{"compound": "SrCsAsSe4", "space_group": "P21", "system": "(011) slab", "method": "r2SCAN+rVV10", "specific surface energy [J/m²]": 0.3}
{"compound": "PdRb16Ge7Cl46", "space_group": "I4/mmm", "system": "(112) slab", "method": "r2SCAN+rVV10", "specific surface energy [J/m²]": 0.2}
{"compound": "Be10O7N2", "space_group": "R3m", "system": "(11-26) surface", "method": "r²SCAN", "specific surface energy [J/m²]": 1.8}
{"compound": "Nb5Si3", "space_group": "I4/mcm", "system": "(111) slab", "method": "r²SCAN", "specific surface energy [J/m²]": 2.7}
{"compound": "Lu2FeCo3", "space_group": "P4332", "system": "(111) surface", "method": "r²SCAN", "specific surface energy [J/m²]": 1.9}
{"compound": "Li3Pb2Lu3Te8", "space_group": "P2/m", "system": "(210) surface", "method": "r2SCAN+rVV10", "specific surface energy [J/m²]": 0.4}
{"compound": "kesterite ZnCu2GeS4", "system": "(213) slab", "method": "r²SCAN", "remark": "may be polar", "specific surface energy [J/m²]": 0.6}
{"compound": "Cd3SiAs6", "space_group": "Pnn2", "system": "(010) slab", "method": "r2SCAN+rVV10", "specific surface energy [J/m²]": 0.5}
{"compound": "GeSi3", "space_group": "Pna21", "system": "(320) slab", "method": "r²SCAN", "specific surface energy [J/m²]": 1.4}
{"compound": "Nb19Ge5", "space_group": "P-3", "system": "(3-2-12) slab", "method": "r²SCAN", "specific surface energy [J/m²]": 2.2}
{"compound": "Re2WHfN6", "space_group": "Amm2", "system": "(111) slab", "method": "r²SCAN", "specific surface energy [J/m²]": 2.4}
{"compound": "orthorhombic SnZnN2", "space_group": "Pna21", "system": "(320) slab", "method": "r²SCAN", "remark": "may be polar", "specific surface energy [J/m²]": 1.7}
{"compound": "Cd5Se4S", "space_group": "P3m1", "system": "(10-10) slab", "method": "r2SCAN+rVV10", "specific surface energy [J/m²]": 0.5}
{"compound": "In2Cu2Te3S", "space_group": "C2", "system": "(11-1) slab", "method": "r2SCAN+rVV10", "specific surface energy [J/m²]": 0.5}
{"compound": "SF7B", "space_group": "Pnma", "system": "(001) slab", "method": "r²SCAN", "specific surface energy [J/m²]": 0.1}
{"compound": "AlGaTlI3", "space_group": "P21/m", "system": "(001) slab", "method": "r2SCAN+rVV10", "specific surface energy [J/m²]": 0.2}
{"compound": "Ca2Au5Zn5", "space_group": "Pmmm", "system": "(012) surface", "method": "r²SCAN", "specific surface energy [J/m²]": 0.9}
{"compound": "Ba2NiTeO6", "space_group": "C2/m", "system": "(010) surface", "method": "r2SCAN+U", "specific surface energy [J/m²]": 1.0}
{"compound": "Mg2HgTe3", "space_group": "I-4m2", "system": "(001) surface, another cut", "method": "r2SCAN+rVV10", "remark": "may be polar", "specific surface energy [J/m²]": 1.1}
{"compound": "NO2SbF6", "space_group": "Cmmm", "system": "(011) slab", "method": "r2SCAN+rVV10", "specific surface energy [J/m²]": 0.3}
{"compound": "Ti5Zr3Bi8O28", "space_group": "P1", "system": "(100) slab", "method": "r²SCAN", "specific surface energy [J/m²]": 0.8}
{"compound": "GeTe2", "space_group": "Fdd2", "system": "(011) slab", "method": "r²SCAN", "specific surface energy [J/m²]": 0.2}
{"compound": "SnNa2GeI3Br3", "space_group": "P21/m", "system": "(10-2) slab", "method": "r2SCAN+rVV10", "specific surface energy [J/m²]": 0.2}
{"compound": "SnNaN", "space_group": "P63mc", "system": "(10-11) slab", "method": "r2SCAN+rVV10", "remark": "may be polar", "specific surface energy [J/m²]": 1.0}
{"compound": "TlCu3In7Te12I", "space_group": "R3", "system": "(10-11) surface", "method": "r2SCAN+rVV10", "remark": "may be polar", "specific surface energy [J/m²]": 0.4}
{"compound": "ruarsite (RuAsS)", "space_group": "P21/c", "system": "(11-1) surface", "method": "r²SCAN", "remark": "may be polar", "specific surface energy [J/m²]": 1.4}
{"compound": "TcNbB3", "space_group": "Cmcm", "system": "(170) slab", "method": "r²SCAN", "specific surface energy [J/m²]": 2.5}
{"compound": "SrN3F", "space_group": "P-6m2", "system": "(11-22) slab", "method": "r²SCAN", "specific surface energy [J/m²]": 0.4}
{"compound": "Cs2Te2S", "space_group": "Pnma", "system": "(011) surface", "method": "r2SCAN+rVV10", "specific surface energy [J/m²]": 0.2}
{"compound": "TlPd5As", "space_group": "P4/mmm", "system": "(001) slab", "method": "r²SCAN", "specific surface energy [J/m²]": 1.2}
{"compound": "MoB2O6", "space_group": "C2", "system": "(110) slab", "method": "r²SCAN", "remark": "may be polar", "specific surface energy [J/m²]": 1.0}
{"compound": "RuMo2TiU8", "space_group": "Pmmm", "system": "(100) slab", "method": "LDA", "specific surface energy [J/m²]": 2.6}